First-principles data

We ran PBE0 on carbon subsulfide (C<sub>3</sub>S<sub>2</sub>) [Cmce, No. 64] (+1.5% [100]/[010] shear strain) and found that its calculated band gap is 3.56 eV. We ran LDA+SOC on HfTiAsB [P63mc] (on the lattice of HfTiAsP) and found that its density of states N(E) averaged over approximately E<sub>F</sub> ± 0.2 eV is 0.422 states/eV per atom. We ran DFT (r2SCAN) on monoclinic Al4GaInP2Sb4 [No. 8] and found that its mean atomic volume is 27.0 Å3/atom. We ran rev-vdW-DF2 on VMo<sub>2</sub>S<sub>4</sub>Te<sub>2</sub> [P3m1, No. 156] and found that its E<sub>form</sub> is -0.71 eV atom⁻¹. When Sb<sub>2</sub>AsTe [C2/m, No. 12] is calculated with HISS, the calculated band gap is 0.00 eV. When CH<sub>3</sub>N<sub>3</sub>O<sub>2</sub>S [P-1, No. 2] (+2% [001] uniaxial strain) is calculated with r²SCAN+rVV10, the calculated lowest direct bandgap is 4.575 eV. We ran MACE-MPA-0 (machine-learned potential) on intermetallic ScRh<sub>2</sub>Ga<sub>4</sub> [R-3m, No. 166] and found that its lowest Γ-point phonon frequency excluding acoustic modes (imaginary reported as negative) is 78.30 cm⁻¹. We ran DFT (r2SCAN) on Co3Ni2AgIn2 [R3m] and found that its net magnetic moment μ is 0.78 μB per atom. When CsNaCd<sub>2</sub>Sb<sub>2</sub> (cesium sodium cadmium antimonide) [P-3m1, No. 164] (-1.5% [1-100] uniaxial strain) is calculated with DFT (r2SCAN), the lattice constant a is 4.829 angstrom, the c is 9.620 angstrom, the D<sub>calc</sub> is 5.284 g/cm^3, the average nearest-neighbor distance ⟨d<sub>NN</sub>⟩ is 3.081 angstrom, the shortest Cd nearest-neighbour distance is 2.847 angstrom and the maximum distance from Cd to its first-shell neighbors is 3.459 angstrom. We ran rVV10 on ScRhSi (scandium rhodium silicide) [Pnma, No. 62] (remark: doubtful: it includes the strain energy of another functional's geometry) and found that its E<sub>form</sub> is -1.02 eV atom⁻¹. When intermetallic NbSn [I4/mmm, No. 139] is calculated with SCAN, the density of states N(E) averaged over approximately E<sub>F</sub> ± 0.2 eV is 0.602 states/eV per atom and the average Fermi velocity is 3.547 10⁵ m/s. We ran rev-vdW-DF2 on InGeTe<sub>3</sub> [P-31m, No. 162] (biaxially strained by +1% in the (0001) plane) and found that its mean atomic volume is 32.3 Å3/atom.